Calculated properties

When Ti4RhIr2 (#166) is calculated with r²SCAN, the N(EF) including spin-orbit coupling is 0.56 per eV per atom and the atomization energy per atom with SOC is 6.04 eV/atom.

We ran r²SCAN on SrTl3 (#221) and found that its N(EF) including spin-orbit coupling is 0.34 per eV per atom.

When K2BaHgSb2 (#26) is calculated with r2SCAN+rVV10, the N(EF) including spin-orbit coupling is 0.008 per eV per atom.

We ran r2SCAN+rVV10 on K2PdPtBr6 (#225) and found that its N(EF) including spin-orbit coupling is 0.21 per eV per atom.

We ran r²SCAN on Pt3InB (#166) and found that its N(EF) including spin-orbit coupling is 0.28 per eV per atom.

We ran r2SCAN+rVV10 on Ba2IrZnN (#123) and found that its N(EF) including spin-orbit coupling is 0.45 per eV per atom.

We ran r²SCAN on YPtAu (#107) and found that its N(EF) including spin-orbit coupling is 0.42 per eV per atom.

When AlGePo (R-3m) is calculated with r2SCAN+rVV10, the N(EF) including spin-orbit coupling is 0.001 per eV per atom.